Calculated properties

Crystal & Case & Functional & Remark & Product-state length of the new C-Hf bond [Å] \\
\hline
chlorinated monoclinic HfO2(-111) surface at a Cl coverage of 9.2 nm⁻² & ligand transfer Cl* + Zn(CH3)2 → CH3* + ZnCl(CH3), which hands CH3 to a top Hf atom (originally bonded to 4 O and 3 Cl), 1.31 nm² cell & r2SCAN+rVV10 & a far lower form of the product probably exists; includes the strain of a crowded layer; the product has a lower form & 2.28 \\